r2SCAN+U+rVV10 run on RbLi2MnCl6 (P1) finished: avg. Bader vol. (Rb) = 25.9 Å^3, avg. Bader vol. (Li) = 4.0 Å^3, avg. Bader vol. (Mn) = 9.7 Å^3, avg. Bader vol. (Cl) = 31.4 Å^3
r2SCAN meta-GGA run on YbPdF6 (R-3) finished: avg. Bader vol. (Yb) = 12.5 Å^3, avg. Bader vol. (Pd) = 12.0 Å^3, avg. Bader vol. (F) = 15.5 Å^3